First-principles data

Crystal	Symmetry	Case	Theory	Remark	Result	experiment
sodium azide	#166	+1% uniaxial strain along [0001]	DFT (PBEsol)	-	directional harmonic mean hole mass ⟨1/mh*⟩⁻¹ 2.255 m_0; strain-induced change in total energy 0.351 meV atom⁻¹; tension-positive uniaxial stress 0.784 GPa	-
B2NP	#156	-	RPBE	-	directional harmonic mean hole mass ⟨1/mh*⟩⁻¹ 0.326 m_0	-
YAlN2	#129	-	DFT (r2SCAN)	-	directional harmonic mean hole mass ⟨1/mh*⟩⁻¹ 0.437 m_0	-
alpha-calcium difluoride	-	at 4 GPa	DFT (PBEsol)	-	directional harmonic mean hole mass ⟨1/mh*⟩⁻¹ 1.864 m_0	-
Al2PSb	#115	+1.5% uniaxial strain along [001]	DFT (PBEsol)	-	directional harmonic mean hole mass ⟨1/mh*⟩⁻¹ 0.231 m_0; modulus of rigidity (Hill average) 35.94 GPa; E_VRH 91.25 GPa; elastic stiffness constant C11 123.3 GPa; elastic stiffness constant C12 26.34 GPa	-
ZnO	F-43m	+2.4% uniaxial strain along [110]	DFT (PBEsol)	-	directional harmonic mean hole mass ⟨1/mh*⟩⁻¹ 0.317 m_0; modulus of rigidity (Hill average) 39.23 GPa; E_VRH 107.8 GPa; strain-induced change in total energy 2.032 meV atom⁻¹; tension-positive uniaxial stress 2.580 GPa	unstrained ZnO (P63mc): shear modulus = 44.3 GPa, Young's modulus = 120 GPa (303 K); unstrained ZnO (wurtzite, P63mc): hole mass = 0.59 m_e
zinc telluride	-	+3% uniaxial strain along [111]	PBE+D3	-	directional harmonic mean hole mass ⟨1/mh*⟩⁻¹ 0.185 m_0; strain-induced change in total energy 5.945 meV atom⁻¹; tension-positive uniaxial stress 2.316 GPa	unstrained ZnTe (F-43m): hole mass = 0.6 m_e (300 K)
2H-SnS2	P-3m1	-3% biaxial strain in the (0001) plane	PBE+rVV10L	-	directional harmonic mean hole mass ⟨1/mh*⟩⁻¹ 0.562 m_0; strain-induced change in total energy 20.58 meV atom⁻¹; direction-averaged in-plane stress σip (positive for tension) -4.830 GPa	-
AlBN2	#115	-	DFT (PBEsol)	doubtful	directional harmonic mean hole mass ⟨1/mh*⟩⁻¹ 0.704 m_0	-
zinc monoselenide	-	-	DFT (PBEsol)	-	directional harmonic mean hole mass ⟨1/mh*⟩⁻¹ 0.216 m_0; modulus of rigidity (Hill average) 28.79 GPa; E_VRH 75.28 GPa; elastic stiffness constant C11 89.03 GPa; elastic stiffness constant C12 53.14 GPa	hole mass = 0.6 m_e (density-of-states), shear modulus = 29.1 GPa, Young's modulus = 69 GPa, C11 = 85.9 GPa (zinc blende), C12 = 48.81 GPa (single crystal)
half-Heusler TaFeSb	F-43m	-	DFT (LDA)	-	directional harmonic mean hole mass ⟨1/mh*⟩⁻¹ 0.944 m_0	-
cubic boron monoarsenide	-	-1.6% biaxial strain in the (111) plane	MS2	-	directional harmonic mean hole mass ⟨1/mh*⟩⁻¹ 0.263 m_0; strain-induced change in total energy 9.327 meV atom⁻¹; direction-averaged in-plane stress σip (positive for tension) -6.735 GPa	-
cuprite (dicopper oxide)	-	at 4 GPa	DFT (PBEsol)	-	directional harmonic mean hole mass ⟨1/mh*⟩⁻¹ 0.306 m_0; elastic stiffness constant C11 156.1 GPa; elastic stiffness constant C12 145.0 GPa; elastic stiffness constant C44 0.22 GPa	Cu2O (Pn-3m) at ambient pressure: hole mass = 0.56 m_e, C12 = 105 GPa; Cu2O (cuprite, Pn-3m) at ambient pressure: C11 = 126.1 GPa (293 K), C44 = 13.6 GPa (293 K)
HfNiGe	#216	-	vdW-DF-cx	-	directional harmonic mean hole mass ⟨1/mh*⟩⁻¹ 0.542 m_0; modulus of rigidity (Hill average) 77.51 GPa; E_VRH 196.9 GPa; elastic stiffness constant C11 248.3 GPa; elastic stiffness constant C12 90.31 GPa	-
CuAu-ordered GaAlN2	P-4m2	-	DFT (r2SCAN)	-	directional harmonic mean hole mass ⟨1/mh*⟩⁻¹ 0.550 m_0	-
RbKTe	#216	-	DFT (PBEsol)	doubtful	directional harmonic mean hole mass ⟨1/mh*⟩⁻¹ 2.306 m_0	-
TiSnS4	#82	on the lattice of ZrSnS4	GLLB-SC	-	directional harmonic mean hole mass ⟨1/mh*⟩⁻¹ 1.150 m_0	-
In2AlAs3	Imm2	-	DFT (LDA)	doubtful: the gap is so narrow that the bands may be inverted	directional harmonic mean hole mass ⟨1/mh*⟩⁻¹ 0.060 m_0	-
rock-salt CsBr	Fm-3m	-	DFT (PBEsol)	doubtful	directional harmonic mean hole mass ⟨1/mh*⟩⁻¹ 1.393 m_0	-
KMgAs	#129	-	LDA (VWN)	doubtful	directional harmonic mean hole mass ⟨1/mh*⟩⁻¹ 0.625 m_0	-
BN	F-43m	+1% biaxial strain in the (111) plane	DFT (LDA)	-	directional harmonic mean hole mass ⟨1/mh*⟩⁻¹ 0.524 m_0; strain-induced change in total energy 3.348 meV atom⁻¹; direction-averaged in-plane stress σip (positive for tension) 10.66 GPa	-
rock-salt SrTe	Fm-3m	-1.2% biaxial strain in the (110) plane	WC	-	directional harmonic mean hole mass ⟨1/mh*⟩⁻¹ 0.325 m_0	-
In2AlN3	#156	on the lattice of Ga2AlN3	DFT (PBEsol)	-	directional harmonic mean hole mass ⟨1/mh*⟩⁻¹ 0.336 m_0	-
zinc-blende InP	F-43m	at 3 GPa	GLLB-SC	-	directional harmonic mean hole mass ⟨1/mh*⟩⁻¹ 0.199 m_0	InP (F-43m) at ambient pressure: hole mass = 0.64 m_e
Na2O	Fm-3m	-3% uniaxial strain along [001], other dimensions held	DFT (PBEsol)	doubtful	directional harmonic mean hole mass ⟨1/mh*⟩⁻¹ 1.306 m_0	-
3C-carborundum	#216	at 9 GPa	GLLB-SC	-	directional harmonic mean hole mass ⟨1/mh*⟩⁻¹ 0.520 m_0	SiC (3C, F-43m) at ambient pressure: hole mass = 0.45 m_e
InAlP2	#156	+0.8% biaxial strain in the (0001) plane	DFT (PBEsol)	-	directional harmonic mean hole mass ⟨1/mh*⟩⁻¹ 0.295 m_0; modulus of rigidity (Hill average) 36.91 GPa; E_VRH 94.53 GPa; elastic stiffness constant C11 124.0 GPa; elastic stiffness constant C12 49.78 GPa	-
rock-salt rubidium iodide	-	-	rev-vdW-DF2	-	directional harmonic mean hole mass ⟨1/mh*⟩⁻¹ 0.975 m_0	-
magnesium metagermanate ilmenite	-	-	DFT (LDA)	-	directional harmonic mean hole mass ⟨1/mh*⟩⁻¹ 1.951 m_0	-
MgZnO2	P-6m2	-	DFT (PBEsol)	-	directional harmonic mean hole mass ⟨1/mh*⟩⁻¹ 1.005 m_0; modulus of rigidity (Hill average) 51.80 GPa; E_VRH 138.8 GPa; elastic stiffness constant C11 195.9 GPa; elastic stiffness constant C12 138.0 GPa	-
anhydrous beryllium sulfate	#82	-1.2% biaxial strain in the (001) plane	DFT (LDA)	-	directional harmonic mean hole mass ⟨1/mh*⟩⁻¹ 3.579 m_0; strain-induced change in total energy 0.837 meV atom⁻¹; direction-averaged in-plane stress σip (positive for tension) -0.536 GPa	-
ScAgSe2	#164	-0.75% biaxial strain in the (0001) plane	AM05	-	directional harmonic mean hole mass ⟨1/mh*⟩⁻¹ 0.239 m_0; strain-induced change in total energy 0.834 meV atom⁻¹; direction-averaged in-plane stress σip (positive for tension) -0.884 GPa	-